clean Ni(111), ordered monolayer of the alcohol C8H18O (R-OH → RO* + ½ H2, R = octyl), 4.81 molecules/nm², 1 per cell
functional: BEEF-vdW on rev-vdW-DF2 geometries
remark: not checked against measurements
grafting energy per molecule from the vapour onto the ungrafted surface (favourable when negative): -0.74 eV
Φ_bare: 5.27 eV

clean Cu(100), ordered monolayer of the phosphonic acid C6H2F5O3P (R-PO(OH)2 → RPO3H* + ½ H2, R = pentafluorophenyl), 3.16 molecules/nm², 2 per cell
functional: BEEF-vdW on rev-vdW-DF2 geometries
remark: not checked against measurements
grafting energy per molecule from the vapour onto the ungrafted surface (favourable when negative): -1.52 eV
Φ_bare: 4.73 eV

bare GaN(10-10), ordered monolayer of the thiol C6HF5S (R-SH → RS* + H*, R = pentafluorophenyl, H* on a surface anion), 4.06 molecules per nm², 2 per cell
functional: rev-vdW-DF2
remark: not checked against measurements
grafting energy per molecule from the vapour onto the ungrafted surface (favourable when negative): -2.87 eV
area-normalised energy of reaction between the uncoated substrate and the vapour (negative when exothermic): -11.7 eV/nm²

bare w-ZnO(10-10), ordered monolayer of the phosphonic acid C12H11O3P (R-PO(OH)2 → RPO3H* + H*, R = biphenyl-4-yl, H* on a surface anion), 2.98 molecules/nm², 1 per cell
functional: optB88-vdW on rev-vdW-DF2 geometries
remark: not checked against measurements
grafting energy per molecule from the vapour onto the ungrafted surface (favourable when negative): -4.16 eV

bare MgO(100) surface, ordered monolayer of the alcohol C10H5F17O (R-OH → RO* + H*, R = 1H,1H,2H,2H-perfluorodecyl, H* on a surface anion), 2.84 molecules/nm², 1 per cell
functional: rev-vdW-DF2
remark: not checked against measurements; protons moved, so the layer isn't quite the equation's product
grafting energy per molecule from the vapour onto the ungrafted surface (favourable when negative): -1.34 eV
area-normalised energy of reaction between the uncoated substrate and the vapour (negative when exothermic): -3.8 eV/nm²

clean Pt(111), ordered monolayer of the alcohol C10H5F17O (R-OH → RO* + ½ H2, R = 1H,1H,2H,2H-perfluorodecyl), 3.75 molecules/nm², 1 per cell
functional: r2SCAN+rVV10 on rev-vdW-DF2 geometries
remark: not checked against measurements
grafting energy per molecule from the vapour onto the ungrafted surface (favourable when negative): -0.50 eV
Φ_bare: 5.84 eV

clean Nb(110), ordered monolayer of the phosphonic acid C4H11O3P (R-PO(OH)2 → RPO3H* + ½ H2, R = butyl), 5.21 molecules/nm², 2 per cell
functional: r2SCAN+rVV10 on rev-vdW-DF2 geometries
remark: not checked against measurements
grafting energy per molecule from the vapour onto the ungrafted surface (favourable when negative): -3.45 eV
Φ_bare: 4.67 eV

clean Ti(0001), ordered monolayer of the phosphonic acid C18H39O3P (R-PO(OH)2 → RPO3H* + ½ H2, R = octadecyl), 3.85 molecules/nm², 2 per cell
functional: rev-vdW-DF2
remark: not checked against measurements; r2SCAN+rVV10's magnetism here may be an artefact; a packing that reacted further is lower, so the layer may not last; without spin, though the layer may be magnetic
grafting energy per molecule from the vapour onto the ungrafted surface (favourable when negative): -5.02 eV
area-normalised energy of reaction between the uncoated substrate and the vapour (negative when exothermic): -19.3 eV/nm²

adsorbate-free rutile-type TiO₂(110), ordered monolayer of the carboxylic acid C5H10O2 (R-COOH → RCOO* + H*, R = butyl, H* on a surface anion), 3.49 molecules/nm², 2 per cell
functional: rev-vdW-DF2
remark: not checked against measurements; sensitive to the slab's thickness; protons moved, so the layer isn't quite the equation's product
grafting energy per molecule from the vapour onto the ungrafted surface (favourable when negative): -1.90 eV
area-normalised energy of reaction between the uncoated substrate and the vapour (negative when exothermic): -6.6 eV/nm²

bare Rh(111), ordered monolayer of the alkyne C12H5F17 (R-C≡CH → RCC* + ½ H2, R = 1H,1H,2H,2H-perfluorodecyl), 2.3 molecules per nm², 1 per cell
functional: rev-vdW-DF2
remark: not checked against measurements
grafting energy per molecule from the vapour onto the ungrafted surface (favourable when negative): -2.67 eV
area-normalised energy of reaction between the uncoated substrate and the vapour (negative when exothermic): -6.1 eV/nm²
Φ_bare: 5.46 eV

bare monoclinic ZrO2(-111), ordered monolayer of the thiol C6HF5S (R-SH → RS* + H*, R = pentafluorophenyl, H* on a surface anion), 2.25 molecules per nm², 1 per cell
functional: rev-vdW-DF2
remark: not checked against measurements
grafting energy per molecule from the vapour onto the ungrafted surface (favourable when negative): -1.97 eV
area-normalised energy of reaction between the uncoated substrate and the vapour (negative when exothermic): -4.4 eV/nm²

bare TiC(100) surface, ordered monolayer of the amine C8H19N (R-NH2 → RNH2*, R = octyl), 5.36 molecules/nm², 1 per cell
functional: rev-vdW-DF2
remark: not checked against measurements
grafting energy per molecule from the vapour onto the ungrafted surface (favourable when negative): -1.37 eV
area-normalised energy of reaction between the uncoated substrate and the vapour (negative when exothermic): -7.3 eV/nm²
Φ_bare: 4.69 eV

(111)-oriented silicon passivated with one hydrogen atom on each topmost atom, ordered monolayer of the alkene C9H10 (Si-H* + R-CH=CH2 → Si-CH2CH2R*, R = benzyl), 3.13 molecules/nm², 2 per cell
functional: BEEF-vdW on rev-vdW-DF2 geometries
remark: not checked against measurements
grafting energy per molecule from the vapour onto the ungrafted surface (favourable when negative): -1.53 eV

clean Ru(0001), ordered monolayer of the carboxylic acid C19H38O2 (R-COOH → RCOO* + ½ H2, R = octadecyl), 5.29 molecules/nm², 1 per cell
functional: rev-vdW-DF2
remark: not checked against measurements
grafting energy per molecule from the vapour onto the ungrafted surface (favourable when negative): -2.69 eV
area-normalised energy of reaction between the uncoated substrate and the vapour (negative when exothermic): -14.2 eV/nm²
Φ_bare: 5.36 eV

clean Al(111), ordered monolayer of the phosphonic acid C10H6F17O3P (R-PO(OH)2 → RPO3H* + ½ H2, R = 1H,1H,2H,2H-perfluorodecyl), 2.42 molecules/nm², 1 per cell
functional: r2SCAN+rVV10 on rev-vdW-DF2 geometries
remark: not checked against measurements; a thicker slab binds a little more weakly
grafting energy per molecule from the vapour onto the ungrafted surface (favourable when negative): -3.22 eV

bare WC(0001), ending in W, ordered monolayer of the carboxylic acid C19H38O2 (R-COOH → RCOO* + ½ H2, R = octadecyl), 4.55 molecules/nm², 1 per cell
functional: BEEF-vdW on rev-vdW-DF2 geometries
remark: not checked against measurements; a carboxylate has bent over, and binds through its carbon too
grafting energy per molecule from the vapour onto the ungrafted surface (favourable when negative): -2.46 eV

bare RuO₂(110) surface, ordered monolayer of the amine C8H19N (R-NH2 → RNH2*, R = octyl), 2.55 molecules/nm², 1 per cell
functional: optB88-vdW on rev-vdW-DF2 geometries
remark: not checked against measurements; r2SCAN+rVV10's magnetism here may be an artefact; without spin, though the layer may be magnetic
grafting energy per molecule from the vapour onto the ungrafted surface (favourable when negative): -3.06 eV

adsorbate-free rutile-type SnO₂(110), ordered monolayer of the carboxylic acid C19H38O2 (R-COOH → RCOO* + H*, R = octadecyl, H* on a surface anion), 2.33 molecules/nm², 1 per cell
functional: rev-vdW-DF2
remark: not checked against measurements; sensitive to the slab's thickness
grafting energy per molecule from the vapour onto the ungrafted surface (favourable when negative): -3.88 eV
area-normalised energy of reaction between the uncoated substrate and the vapour (negative when exothermic): -9.0 eV/nm²

clean Ir(111), ordered monolayer of the carboxylic acid C7H5F9O2 (R-COOH → RCOO* + ½ H2, R = 1H,1H,2H,2H-perfluorohexyl), 3.14 molecules/nm², 2 per cell
functional: rev-vdW-DF2
remark: not checked against measurements; a thicker slab probably binds a little more strongly
grafting energy per molecule from the vapour onto the ungrafted surface (favourable when negative): -1.18 eV
area-normalised energy of reaction between the uncoated substrate and the vapour (negative when exothermic): -3.7 eV/nm²

bare rutile GeO2(110), ordered monolayer of the thiol C6H6S (R-SH → RS* + H*, R = phenyl, H* on a surface anion), 3.74 molecules per nm², 2 per cell
functional: BEEF-vdW on rev-vdW-DF2 geometries
remark: not checked against measurements; sensitive to the slab's thickness
grafting energy per molecule from the vapour onto the ungrafted surface (favourable when negative): -0.82 eV

clean Mo(110), ordered monolayer of the carboxylic acid C7H5F9O2 (R-COOH → RCOO* + ½ H2, R = 1H,1H,2H,2H-perfluorohexyl), 2.38 molecules/nm², 1 per cell
functional: rev-vdW-DF2
remark: not checked against measurements; a carboxylate has bent over, and binds through its carbon too
grafting energy per molecule from the vapour onto the ungrafted surface (favourable when negative): -2.78 eV
area-normalised energy of reaction between the uncoated substrate and the vapour (negative when exothermic): -6.6 eV/nm²

bare AlN(10-10) surface, ordered monolayer of the phosphonic acid C12H27O3P (R-PO(OH)2 → RPO3H* + H*, R = dodecyl, H* on a surface anion), 3.24 molecules/nm², 1 per cell
functional: rev-vdW-DF2
remark: not checked against measurements; protons moved, so the layer isn't quite the equation's product
grafting energy per molecule from the vapour onto the ungrafted surface (favourable when negative): -7.40 eV
area-normalised energy of reaction between the uncoated substrate and the vapour (negative when exothermic): -24.0 eV/nm²

pristine α-Al₂O₃(0001), ordered monolayer of the carboxylic acid C7HF5O2 (R-COOH → RCOO* + H*, R = pentafluorophenyl, H* on a surface anion), 3.41 molecules/nm², 2 per cell
functional: BEEF-vdW on rev-vdW-DF2 geometries
remark: not checked against measurements
grafting energy per molecule from the vapour onto the ungrafted surface (favourable when negative): -2.58 eV

bare β-Ga2O3(010), ordered monolayer of the thiol C18H38S (R-SH → RS* + H*, R = octadecyl, H* on a surface anion), 1.46 molecules per nm², 1 per cell
functional: r2SCAN+rVV10 on rev-vdW-DF2 geometries
remark: not checked against measurements; the uncoated surface has a lower, rebuilt form; includes a rearrangement of the surface
grafting energy per molecule from the vapour onto the ungrafted surface (favourable when negative): -4.36 eV

clean Au(111), ordered monolayer of the alcohol C8H18O (R-OH → RO* + ½ H2, R = octyl), 5.49 molecules/nm², 2 per cell
functional: rev-vdW-DF2
remark: not checked against measurements; without the herringbone reconstruction
grafting energy per molecule from the vapour onto the ungrafted surface (favourable when negative): 0.24 eV
area-normalised energy of reaction between the uncoated substrate and the vapour (negative when exothermic): 1.3 eV/nm²
Φ_bare: 5.48 eV

bare RuAl(110) surface, ordered monolayer of the carboxylic acid C9H18O2 (R-COOH → RCOO* + ½ H2, R = octyl), 3.19 molecules/nm², 2 per cell
functional: rev-vdW-DF2
remark: not checked against measurements; r2SCAN+rVV10's magnetism here may be an artefact
grafting energy per molecule from the vapour onto the ungrafted surface (favourable when negative): -1.84 eV
area-normalised energy of reaction between the uncoated substrate and the vapour (negative when exothermic): -5.9 eV/nm²
Φ_bare: 4.95 eV

bare m-WO₃(001) surface, ordered monolayer of the phosphonic acid C11H26NO3P (R-PO(OH)2 → RPO3H* + H*, R = 11-aminoundecyl, H* on a surface anion), 3.69 molecules/nm², 2 per cell
functional: optB88-vdW on rev-vdW-DF2 geometries
remark: not checked against measurements; protons moved, so the layer isn't quite the equation's product
grafting energy per molecule from the vapour onto the ungrafted surface (favourable when negative): -3.36 eV

bare monoclinic HfO2(001), ordered monolayer of the phosphonic acid C7H9O3P (R-PO(OH)2 → RPO3H* + H*, R = benzyl, H* on a surface anion), 3.79 molecules per nm², 2 per cell
functional: rev-vdW-DF2
remark: not checked against measurements; the surface may rebuild to a lower form; includes a rearrangement of the surface
grafting energy per molecule from the vapour onto the ungrafted surface (favourable when negative): -3.72 eV
area-normalised energy of reaction between the uncoated substrate and the vapour (negative when exothermic): -14.1 eV/nm²

bare ZrN(100), ordered monolayer of the phosphonic acid C8H19O3P (R-PO(OH)2 → RPO3H* + ½ H2, R = octyl), 4.77 molecules per nm², 1 per cell
functional: r2SCAN+rVV10 on rev-vdW-DF2 geometries
remark: not checked against measurements
grafting energy per molecule from the vapour onto the ungrafted surface (favourable when negative): -4.78 eV
Φ_bare: 2.28 eV

clean Co(0001), ordered monolayer of the alcohol C18H38O (R-OH → RO* + ½ H2, R = octadecyl), 3.81 molecules/nm², 1 per cell
functional: BEEF-vdW on rev-vdW-DF2 geometries
remark: not checked against measurements
grafting energy per molecule from the vapour onto the ungrafted surface (favourable when negative): -1.76 eV
Φ_bare: 5.13 eV

bare tetragonal SrTiO3(001), SrO-ended, ordered monolayer of C6H6O (R-OH → RO* + H*, R = phenyl, H* on a surface anion), 3.3 molecules/nm², 1 per cell
functional: BEEF-vdW on rev-vdW-DF2 geometries
remark: not checked against measurements
grafting energy per molecule from the vapour onto the ungrafted surface (favourable when negative): -1.61 eV

bare Ag(111), ordered monolayer of the sulfonic acid C18H38O3S (R-SO3H → RSO3* + ½ H2, R = octadecyl), 4.63 molecules per nm², 1 per cell
functional: r2SCAN+rVV10 on rev-vdW-DF2 geometries
remark: not checked against measurements
grafting energy per molecule from the vapour onto the ungrafted surface (favourable when negative): -2.61 eV
Φ_bare: 4.53 eV